Formula	Symmetry	Theory	Result
Ca2Bi10O17	No. 1	at 0 K, r2SCAN+rVV10	largest linear electro-optic coefficient at constant strain 3.19 pm/V; max. n³r^S 40.7 pm/V; best-direction ratio of clamped n³r to the dielectric constant along the field 1.27 pm/V
AgAlSeS	No. 24	at 0 K, r2SCAN	largest linear electro-optic coefficient at constant strain 2.14 pm/V; largest clamped electro-optic figure of merit n³r/ε with ε along the field 3.58 pm/V; maximum clamped electro-optic figure of merit n³r 29.1 pm/V
MgCdZn2Te4	No. 121	at 0 K, r2SCAN+rVV10	largest linear electro-optic coefficient at constant strain 4.15 pm/V; maximum clamped electro-optic figure of merit n³r 75.3 pm/V; largest clamped electro-optic figure of merit n³r/ε with ε along the field 7.87 pm/V
NaCdPO4	Pnma	at 0 K, the Pockels tensor	largest linear electro-optic coefficient at constant strain 0.00 pm/V; largest clamped electro-optic figure of merit n³r/ε with ε along the field 0.00 pm/V; maximum clamped electro-optic figure of merit n³r 0.0 pm/V
Na2SiO3 (disodium metasilicate)	No. 36	at 0 K, r2SCAN	largest linear electro-optic coefficient at constant strain 0.40 pm/V; largest clamped electro-optic figure of merit n³r/ε with ε along the field 0.23 pm/V; maximum clamped electro-optic figure of merit n³r 1.44 pm/V
Ti2Sn3O10	No. 35	at 0 K, r2SCAN	largest linear electro-optic coefficient at constant strain 4.93 pm/V; best-direction ratio of clamped n³r to the dielectric constant along the field 0.60 pm/V; max. n³r^S 56.2 pm/V
RbLiZn3O4	No. 8	at 0 K, r2SCAN	largest linear electro-optic coefficient at constant strain 4.23 pm/V; best-direction ratio of clamped n³r to the dielectric constant along the field 2.29 pm/V; max. n³r^S 29.0 pm/V
Cd(SH)Br	No. 186	at 0 K, r2SCAN+rVV10	largest linear electro-optic coefficient at constant strain 3.84 pm/V; max. n³r^S 26.8 pm/V; best-direction ratio of clamped n³r to the dielectric constant along the field 5.14 pm/V
InGaSe3	P61	at 0 K, r2SCAN	largest linear electro-optic coefficient at constant strain 2.08 pm/V; largest clamped electro-optic figure of merit n³r/ε with ε along the field 2.23 pm/V; maximum clamped electro-optic figure of merit n³r 36.3 pm/V
AgCdAlTe3	No. 8	at 0 K, r2SCAN	largest linear electro-optic coefficient at constant strain 7.77 pm/V; largest clamped electro-optic figure of merit n³r/ε with ε along the field 16.34 pm/V; maximum clamped electro-optic figure of merit n³r 167.1 pm/V
Sr3Ga3Ge2TaO14	No. 150	at 0 K, r2SCAN	largest linear electro-optic coefficient at constant strain 0.73 pm/V; largest clamped electro-optic figure of merit n³r/ε with ε along the field 0.39 pm/V; maximum clamped electro-optic figure of merit n³r 4.44 pm/V
ordered Mg0.5Zn0.5S	No. 33	at 0 K, r2SCAN	largest linear electro-optic coefficient at constant strain 0.42 pm/V; largest clamped electro-optic figure of merit n³r/ε with ε along the field 0.53 pm/V; maximum clamped electro-optic figure of merit n³r 4.0 pm/V